{"formula": "baddeleyite-type HfO2", "case": "tungsten dopant on a hafnium site (W_Hf), charge -2, spin 1, about C1 symmetry, nucleus: W with 6 O at 2.03 to 2.36 Å, part of the defect and with the most spin", "xc": "r2SCAN on HSE06 geometries", "remark": "this charge is never the stable one", "spin-up minus spin-down electron count in the atom's Voronoi cell [electrons]": 1.501}
{"formula": "c-Si", "case": "scandium interstitial (Sc_i), charge +1, spin 1, about C3v symmetry, nucleus: Si with 4 Si at 2.35 to 2.36 Å, 4.53 Å from the atom with the most spin, mean of 6 alike", "xc": "r2SCAN on HSE06 geometries", "remark": "the ground state is unsure", "spin-up minus spin-down electron count in the atom's Voronoi cell [electrons]": 0.011}